{"compound": "Ac2Ir3Ga5", "space_group": "Ibam", "method": "r2SCAN", "formation energy from the elements [eV atom⁻¹]": -0.76}
{"compound": "CuAu-ordered GaAlAs2", "space_group": "P-4m2", "method": "r²SCAN+rVV10", "formation energy from the elements [eV atom⁻¹]": -0.52}
{"compound": "AgCuZnGeTe₄", "space_group": "I4̄", "method": "r²SCANh", "formation energy from the elements [eV atom⁻¹]": -0.25}
{"compound": "Cd8Si8CSb15", "space_group": "C2", "method": "HSEsol", "formation energy from the elements [eV atom⁻¹]": 0.10}
{"compound": "La2Rh5B4", "space_group": "Fmmm", "method": "r2SCAN", "formation energy from the elements [eV atom⁻¹]": -0.76}
{"compound": "Ba₂NbO(PO₄)₂F", "space_group": "P2₁", "method": "r2SCAN", "formation energy from the elements [eV atom⁻¹]": -3.07}
{"compound": "HoCr2Ge2C", "space_group": "P4/mmm", "method": "r2SCAN", "formation energy from the elements [eV atom⁻¹]": -0.38}
{"compound": "CdIn2GeAs4", "space_group": "I-42m", "method": "r2SCAN", "formation energy from the elements [eV atom⁻¹]": -0.26}